Computed values

According to binary-encounter-Bethe (BEB) theory on G0W0 levels//ωB97X-D3(BJ), gaseous CHFClI (name: chlorofluoroiodomethane) (remark: not checked against measurements) has an electron-impact ionisation rate coefficient for Maxwellian electrons at kT = 2 eV of 3.5e-16 m³/s, an electron-impact ionisation rate coefficient for Maxwellian electrons at kT = 3 eV of 2.8e-15 m³/s, an electron-impact ionisation rate coefficient for Maxwellian electrons at kT = 5 eV of 1.7e-14 m³/s and an electron-impact ionisation rate coefficient for Maxwellian electrons at kT = 10 eV of 8.6e-14 m³/s. According to rev-vdW-DF2, atomic F on the Mo/Si-terminated tetragonal MoSi2(110) surface (F at its most stable site, 1.9 atoms/nm²) (remark: this method missed its lab check on pure metals) has an adsorption energy of F referenced to gaseous HF minus ½ H2, negative if exothermic of -1.07 eV. At the RPBE level, Cr at the symmetric Σ17 [001] tilt grain boundary with (530) boundary plane in bcc Mo (areal solute density 1/0.87 nm⁻²) (remark: only its sign in r2SCAN was checked against measurements) shows a Rice-Wang ΔW_sep per solute, most favorable free-surface site on either side of the fracture (< 0 embrittling) of 0.00 eV. According to r²SCAN ΔSCF on r²SCAN+rVV10 geometries, a W atom (in ClOW; bonded to O and Cl, and to 3 W of the surface) of reacted WOCl4 (split into ClOW (on W) and 3 × Cl (on W)) on clean (110) surface of tungsten (coverage = 0.88/nm2) (remark: its lab check passed, but had no case like this; other products may be lower; less sure for a transition metal in a compound) has an EB(W 4f7/2) (EF = 0, calibrated to one experimental line) of 31.54 eV, a W 4f7/2 core-level shift with respect to the substrate line of 0.15 eV, an initial-state component of the W 4f7/2 binding energy shift with respect to the substrate line of 0.28 eV and a W 4f7/2 XPS shift due to final-state effects, measured from the substrate's own peak of -0.13 eV. At the DFT-HSE06 level, Si on Ga's site with added H near the interface of Si3N4 on the polar faces of GaN (interface 1 (Si3N4 on Ga-polar GaN(0001)), 3.3 Å into the GaN) (remark: one site in one model) shows a total spin magnetic moment (q = 0) of 0.00 Bohr magnetons. According to DFT-PBEsol, rocksalt MgO with 8 Mg replaced by Be in a supercell of 16 formula units (most favorable arrangement found, cell and ions relaxed, space group I41/a, referred to pseudo-cubic axes a ≤ b ≤ c) (remark: the same calculation in PBEsol on the r2SCAN+rVV10 structure missed its lab check; the rock-salt cell is probably only metastable; the rock-salt cell is far from its ideal form) has a clamped-ion permittivity ε∞,a of 3.01, an electronic dielectric constant ε∞ along b of 3.00 and an optical-frequency dielectric constant for E ∥ c of 3.00. According to PBE0-D3(BJ)/SMD//B3LYP-D4, hydrolytic cleavage of the tungsten–oxygen bond of the WO3 model compound WO2(OH)-OWO2OH by H3O⁺ in aqueous acid (3 additional explicit water molecules, 1 M etchant, hydrolysis) (remark: this method missed its lab check; includes the metal's uptake of water; the metal may hold too few waters; forms with a further bridge, which can be much lower, were left out) has a Gibbs free energy of the reactant complex relative to the separated reactants at 25 °C of 2.0 kJ mol⁻¹ and a Gibbs free energy of activation for W–O bond cleavage at 25 °C relative to the separated reactants of 37.1 kJ mol⁻¹. At the rev-vdW-DF2 level, SiH adsorbed on Si-terminated Mo3Si(110) precovered with 4.4 Cl per nm² (1.35 nm² cell) shows a shortest Si(adsorbate)–Si(surface) bond length of 2.46 Å, a shortest Si–Mo bond length between adsorbate and surface of 2.53 Å and an internal Si-H bond length of the adsorbate of 1.50 Å. At the DFT-r2SCAN level, an O atom (bonded to 1 In and 2 Ga; to 2 In and 2 Ga without the defect; 3.00 Å from the defect) at interstitial H (charge -1; as H on metal; nearest metals Zn at 1.6 Å, Ga at 1.8 Å, In at 3.1 Å, In at 3.3 Å and In at 3.3 Å) in amorphous In-Ga-Zn oxide (In:Ga:Zn = 3:1:1) (remark: not checked against measurements; a learned potential made the glass; usually not the lowest form at this charge; without the cell's charged background, about 0.2 eV higher per unit of positive charge; with the core hole its sign may differ) shows an O 1s BE shift (initial state only) vs. mean O BE of the defect-free film of 0.28 eV and a ΔEB(O 1s, initial state) with respect to the same site in the defect-free cell of -0.33 eV. At the harmonic transition-state theory on rev-vdW-DF2 level, the bond scission of adsorbed Al(CH3)2F that gives Al(CH3)F* and CH3* on the Al-terminated (10-11) surface of Ni2Al3 (remark: this method missed its lab check on barriers) shows a log10(kf/s⁻¹) at 200 °C of 9.6, a log10(kf/s⁻¹) at 300 °C of 10.0, a log10(kf/s⁻¹) at 400 °C of 10.3, a 300 °C reverse rate constant per site at unit coverages, log10(k/s⁻¹) of 8.1 and a log10 of the probability of reaction per surface impingement from the gas at 300 °C of 0.0. According to DFT-HSE06, manganese in an interstitial position in alpha-Si3N4 [P31c] has a dNN(Mn–N) at q = -2 of 2.22 Å and a dNN(Mn–Si) at q = -3 of 2.17 Å. According to PBE0-D3(BJ)/SMD//B3LYP-D4, Si-C bond rupture in the SiF3-CH2Cl model cluster by HF(aq), representing a pristine or plasma-processed low-k film (3 additional explicit water molecules, 1 M etchant, associative mechanism) (remark: this method missed its lab check) has a Gibbs free energy of the reactant complex relative to the separated reactants at 25 °C of 28.7 kJ mol⁻¹, a Gibbs energy of the first transition state relative to the separated reactants (Si-F forms, Si-O forms and H transfer, 25 °C) of 66.6 kJ/mol, a free energy ΔG of the reaction intermediate referenced to infinitely separated reactants (adduct, 25 °C) of 35.0 kJ mol⁻¹, a ΔG‡(TS2) with respect to the separated reactants for Si–C scission with H transfer at 25 °C of 133.0 kJ mol⁻¹ and a ΔGPC relative to isolated reactants (T = 25 °C) of -84.4 kJ mol⁻¹.